First-principles data

[r²SCAN] orthorhombic PbTi₂SnO₆ (Amm2), -1.5% uniaxial strain along [100]: energy relative to the unstrained cell = 1.098 meV/atom, uniaxial stress, positive in tension = -1.840 GPa
[SevenNet-0 (machine-learned potential)] tetragonal CuAl₆ (I4/mmm), -2.25% biaxial strain in the (001) plane, other dimensions held: energy relative to the unstrained cell = 9.820 meV/atom, mean in-plane stress, positive in tension = -4.722 GPa
[GGA-PBEsol] monoclinic LaBiO₄ (C2/c), +0.5% uniaxial strain along [010]: energy relative to the unstrained cell = 0.093 meV/atom, uniaxial stress, positive in tension = 0.611 GPa
[SevenNet-l3i5 (machine-learned potential)] orthorhombic BaPbSn₂O₆ (Pmm2), -4.5% biaxial strain in the (010) plane, other dimensions held: energy relative to the unstrained cell = 65.66 meV/atom, mean in-plane stress, positive in tension = -18.23 GPa
[SevenNet-l3i5 (machine-learned potential)] HfTiNi2Si2 (Amm2), +3% biaxial strain in the (001) plane, other dimensions held (remark: doubtful: it relaxed to a cell whose proportions differ from the given one's by over 8%): energy relative to the unstrained cell = 27.42 meV/atom, mean in-plane stress, positive in tension = 9.555 GPa
[MACE-MPA-0 (machine-learned potential)] monoclinic KNaZn₃O₄ (Cm), +0.75% biaxial strain in the (001) plane: energy relative to the unstrained cell = 0.461 meV/atom, mean in-plane stress, positive in tension = 0.693 GPa
[PET-MAD-S 1.6 (machine-learned potential)] hexagonal ordered Ta₀.₅Nb₀.₅Pd₃ (P6̄m2), -2% biaxial strain in the (11-20) plane: energy relative to the unstrained cell = 11.63 meV/atom, mean in-plane stress, positive in tension = -6.183 GPa
[MACE-MPA-0 (machine-learned potential)] L12-ordered Fe₃Pt, +0.5% biaxial strain in the (111) plane: energy relative to the unstrained cell = 0.626 meV/atom, mean in-plane stress, positive in tension = 1.524 GPa